DFT results

r2SCAN predicts that a Zn atom (bonded to 4 O; 3.40 Å from the defect) at interstitial H (charge -1; as a hydroxyl; nearest metals Zn at 2.5 Å, Zn at 2.5 Å, Zn at 3.3 Å, Zn at 3.4 Å and Zn at 3.6 Å) in amorphous GaZnO_x (Ga/Zn = 1/5) (remark: such values missed their lab check; a learned potential made the glass; it may ionize in a larger cell; metals trap two of the electrons, and in HSE06 such forms are almost never as stable as charge +1) has a quadrupole coupling C_Q of ⁶⁷Zn of 26.5 MHz and a field-gradient asymmetry η of 0.43.